DFT results

Task: estimate the HSE06 on r2SCAN geometries result for an O atom (bonded to 3 In and 1 Ga; 3.15 Å from the defect) at an O vacancy holding one H (charge +1; as H on metal; the missing O was bonded to 2 In and 1 Zn; nearest metals In at 2.1 Å, In at 2.1 Å, Zn at 2.7 Å, Zn at 3.6 Å and Zn at 3.6 Å) in a-InGaZnO₄ (low density, 5.53 g/cc) (remark: such values missed their lab check; a learned potential made the glass).
Answer: quadrupole coupling C_Q of ¹⁷O -2.46 MHz